Computed values

We ran evGW0@r²SCAN on half-Heusler HfCoBi and found that its theoretical minimum direct band gap is 1.688 eV. We ran r²SCAN0 on CaHgI2 (#166) and found that its theoretical minimum direct band gap is 5.132 eV. We ran hybrid DFT (HSE06) on Na4AuIBrCl (#10) (-1.6% [001] uniaxial strain) and found that its theoretical minimum direct band gap is 2.903 eV. We ran DD-RSH-CAM on K2TaSCl5 (#107) (with the lattice vectors of Rb2TaSCl5) and found that its theoretical minimum direct band gap is 5.020 eV. We ran DFT-PBEsol on CaMgSe2 (#160) and found that its theoretical minimum direct band gap is 2.436 eV. When ilmenite-type ZnGeO3 (#148) (with the lattice vectors of ZnTiO3) is calculated with hybrid DFT (HSE06), the theoretical minimum direct band gap is 4.121 eV. When ordered Hg0.25Cd0.75S0.25Te0.75 (#38) is calculated with hybrid DFT (HSE06), the theoretical minimum direct band gap is 0.525 eV and the hole eff. mass (directional harmonic avg.) is 0.191 m₀. When Y3CuPbS7 (#173) is calculated with hybrid DFT (HSE06), the theoretical minimum direct band gap is 1.568 eV. When wurtzite ZnO (P63mc) (+2.4% biaxial strain in the (10-10) plane) is calculated with hybrid DFT (HSE06), the theoretical minimum direct band gap is 2.363 eV and the mean in-plane normal stress in the tension-positive convention is 4.886 GPa. Experimentally, unstrained ZnO (adamantine, P63mc) has a band gap of 3.3 eV (300 K). When beta-MoSi2 (#180) ((10-10) plane strained biaxially by +1.2%) is calculated with hybrid DFT (HSE06), the theoretical minimum direct band gap is 1.119 eV, the E_strained − E_unstrained is 6.356 meV/atom and the mean in-plane normal stress in the tension-positive convention is 6.300 GPa. We ran hybrid DFT (HSE06) on Sr2HfO4 (#55) ((001) plane strained biaxially by -3%) and found that its theoretical minimum direct band gap is 5.002 eV, its E_strained − E_unstrained is 21.73 meV/atom and its mean in-plane normal stress in the tension-positive convention is -8.065 GPa. When KHSe (#160) is calculated with DFT (r2SCAN), the theoretical minimum direct band gap is 3.273 eV. We ran evGW0@r²SCAN on ordered Mg0.25Hg0.5Zn0.25Te (#156) and found that its theoretical minimum direct band gap is 0.883 eV. When BaLa2O4 (#63) is calculated with r²SCAN+rVV10, the theoretical minimum direct band gap is 3.088 eV. When Au2S (#224) (+0.8% [111] uniaxial strain) is calculated with DD-r²SCANH, the theoretical minimum direct band gap is 3.251 eV. When SnGe2S6 (#15) (with the lattice vectors of SnGe2Se6) is calculated with DFT (r2SCAN), the theoretical minimum direct band gap is 1.928 eV. When ordered In0.5Al0.5Cl3 (#5) ((001) plane strained biaxially by +0.5%) is calculated with M06-SX, the theoretical minimum direct band gap is 5.781 eV. We ran B3PW91 on BaLa2TiO6 (#12) and found that its theoretical minimum direct band gap is 4.924 eV. We ran DFT (r2SCAN) on LiGaSSe (I212121) and found that its theoretical minimum direct band gap is 3.149 eV. We ran hybrid DFT (HSE06) on Na2MgSnBr6 (R3) and found that its theoretical minimum direct band gap is 3.998 eV. We ran DFT (LDA) on ordered CsBr0.75I0.25 (#65) and found that its theoretical minimum direct band gap is 3.626 eV. When Rb2MgHgF6 (Fm-3m) is calculated with DSH, the theoretical minimum direct band gap is 8.312 eV. We ran DFT (LDA) on ordered W0.75Mo0.25S0.75Se1.25 (#156) ((0001) plane strained biaxially by -1%) and found that its theoretical minimum direct band gap is 1.020 eV. When SnZrI6 (#148) is calculated with GW (G₀W₀@r²SCAN), the theoretical minimum direct band gap is 2.343 eV. We ran GW (G₀W₀@r²SCAN) on RbK2ReO4 (#82) (at a pressure of 10 GPa) and found that its theoretical minimum direct band gap is 5.047 eV. When GaTaO4 (#65) (+2% [100] uniaxial strain) is calculated with DD-r²SCANH, the theoretical minimum direct band gap is 4.050 eV. When PbBe2ZnSe4 (#6) is calculated with hybrid DFT (HSE06), the theoretical minimum direct band gap is 1.856 eV. We ran rSCAN on BaSnTe2 (R-3m) and found that its theoretical minimum direct band gap is 1.547 eV. We ran DD-RSH-CAM on ordered In2STe1.5Se0.5 (#1) (+2% (010) biaxial strain, out-of-plane dimension fixed) and found that its theoretical minimum direct band gap is 2.215 eV. When ordered KCuSe0.5Te0.5 (#187) is calculated with OFR2 (remark: doubtful: the gap is so narrow that the bands may be crossed or inverted), the theoretical minimum direct band gap is 0.046 eV. We ran HSEsol on ordered MgSe0.2Te0.8 (#119) ((001) plane strained biaxially by -3%) and found that its theoretical minimum direct band gap is 2.881 eV. When wurtzite SiC (shear strain of +3.6% between the [11-20] and [1-100] directions) is calculated with hybrid DFT (HSE06), the theoretical minimum direct band gap is 4.972 eV. In experiments on unstrained SiC (3C, F-43m), the smallest direct gap is 5.8 eV (X5v-X1c critical point transition, assigned with band calculation, reflectivity).